## the reaction Ru(cymene)(chd)* + O* → Ru(cyclo[C(C(CH3)2)CHCHC(CH3)CHCH])(chd)* + OH* on Ru(0001) precovered with 7.5 O per nm², 1.59 nm² cell, chd: 1,3-cyclohexadiene, cymene: p-cymene
r²SCAN+rVV10//rev-vdW-DF2 results
remark: the same calculation in rev-vdW-DF2 missed its lab check on clean surfaces' barriers; it binds differently on the clean surface; the clean surface's cell may differ in width
transition-state destabilisation relative to the clean surface, both energies referenced to the gas (positive = less stable): 1.05 eV

## the reaction H2O2* → OOH* + H* on Mo(110) precovered with 2.3 acac per nm², 1.75 nm² cell, acac: acetylacetonate
rev-vdW-DF2 results
remark: this method missed its lab check on clean surfaces' barriers; the layer has a lower arrangement that the search missed; only an estimate, as no saddle converged; a reactant or product has no intact minimum; the clean surface's cell may differ in width; the clean surface's value is doubtful
transition-state destabilisation relative to the clean surface, both energies referenced to the gas (positive = less stable): 0.45 eV